r2SCAN+rVV10 run on initially clean monoclinic HfO2(-111) with 0.8 HCl per nm² adsorbed, 1.31 nm² surface cell finished: surface-modification-induced change in vacuum level relative to the electrostatic potential at the slab center = 0.08 eV
rev-vdW-DF2//r2SCAN+rVV10 run on amorphous Al2O3 with 5.4 oxygen atoms per nm² of its clean surface exchanged for chlorine at 2 Cl per O, 1.11 nm² surface cell (remark: a rebuilt layer, which a real surface needn't reach; one patch of a glass that a learned potential made) finished: surface-modification-induced change in vacuum level relative to the electrostatic potential at the slab center = 1.17 eV
r2SCAN+rVV10 run on bare buckled-dimer Si(100), p(2×2) cell, following fluorine adsorption to 10.2 × 10¹⁴ cm⁻², 1.18 nm² surface cell (remark: a rebuilt layer, which a real surface needn't reach; this method missed its lab check on level shifts) finished: surface-modification-induced change in vacuum level relative to the electrostatic potential at the slab center = 1.25 eV